DFT results

compound  symmetry  case  theory  remark  result
FrAgCu$_{2}$Se$_{2}$  C2/m  -  r²SCAN+D3(BJ)  -  low-frequency dielectric constant 6.5
Zn$_{5}$S$_{4}$Se  R3m  -  TPSS  doubtful: it includes the strain energy of another functional's geometry  formation energy from the elements -0.75 eV/atom
Nb$_{2}$W$_{2}$MoC$_{5}$  P3m1  -  rSCAN  -  V/N 10.8 Å³/atom
HfMo$_{3}$N$_{4}$  Pm$\bar{3}$m  keeping the HfTi$_{3}$N$_{4}$ lattice  DFT-r2SCAN  -  nearest-neighbor distance averaged over all atoms 2.163 Å; avg. NN distance at the Mo site (6 neighbors) 2.163 Å
Be$_{2}$Ge$_{2}$P$_{3}$Sb  C2  -  PET-OMat-S (machine-learned potential)  without LO-TO splitting  highest-frequency Γ mode without LO–TO splitting 572 cm-1
In$_{2}$Al$_{2}$P$_{3}$As  R3m  under uniaxial strain of +2% in the [0001] direction  DFT-r2SCAN  without LO-TO splitting  highest-frequency Γ mode without LO–TO splitting 432 cm-1
BaAg$_{2}$Al  R$\bar{3}$m  -  DFT-PBEsol  -  electrical resistivity at 300 K 20.0 μΩ·cm
SrV$_{2}$O$_{6}$  C2/m  external pressure of 6 GPa  DFT-r2SCAN  -  a 8.960 Å; unit-cell edge length b 3.597 Å; cell parameter along the c axis 7.222 Å; crystal density 4.314 g cm⁻³; nearest-neighbor distance averaged over all atoms 1.792 Å; shortest O–neighbor distance in the first coordination shell 1.662 Å
NaKInGaF$_{6}$  F$\bar{4}$3m  -  PET-OMat-S+D3(BJ) (machine-learned potential)  -  minimum optical phonon frequency ω$_{min}$ at the Γ point (imaginary modes negative) 12.80 cm-1
NbV$_{2}$Rh$_{3}$  P4/mmm  -  MACE-MPA-0 (machine-learned potential)  -  minimum optical phonon frequency ω$_{min}$ at the Γ point (imaginary modes negative) 70.90 cm-1
PH$_{2}$F$_{3}$  Cmcm  external pressure of 2 GPa  rVV10  -  V/N 10.2 Å³/atom
Sr$_{2}$Ag$_{2}$Al  Immm  -  DFT-PBEsol  -  bulk modulus 44 GPa